Calculated properties

DD-PBE0 on HSE06 geometries predicts that Co on La's site in hexagonal La2O3 [P-3m1] (charge -2, spin 1, about C1 symmetry, nucleus: La with 7 O at 2.38 to 2.76 Å, 4.78 Å from the atom with the most spin) (remark: hardly checked against measurements for such a metal; the isotropic part lacks core polarization) has an isotropic ¹³⁹La hyperfine coupling a of 4.79 MHz and an axial ¹³⁹La hyperfine coupling b (A∥ = a + 2b) of 0.73 MHz.
DD-PBE0 on HSE06 geometries gives La$_\text{Hf}$–F$_\text{O}$ in ordered Hf$_{0.5}$Zr$_{0.5}$O$_2$ [Pc] (polar orthorhombic phase, Hf and Zr in alternate (001) planes, charge +1, spin 1/2, on the O site with 1 Hf and 2 Zr at a mean 2.11 Å, about C1 symmetry, nucleus: La with 7 O at 2.29 to 2.98 Å and 1 F at 2.45 Å, part of the defect, 2.32 Å from the atom with the most spin) (remark: a lower, rearranged state exists; the isotropic part lacks core polarization) an isotropic ¹³⁹La hyperfine coupling a of 106 MHz and an axial ¹³⁹La hyperfine coupling b (A∥ = a + 2b) of 48.3 MHz.
r2SCAN on HSE06 geometries predicts that Nb$_\text{Hf}$–La$_\text{Hf}$ in monoclinic HfO$_2$ [P2$_1$/c] (charge -1, spin 1/2, about C1 symmetry, nucleus: La with 7 O at 2.25 to 2.44 Å, part of the defect, 3.34 Å from the atom with the most spin) (remark: hardly checked against measurements for such a metal; the isotropic part lacks core polarization) has an isotropic ¹³⁹La hyperfine coupling a of -0.15 MHz and an axial ¹³⁹La hyperfine coupling b (A∥ = a + 2b) of 0.46 MHz.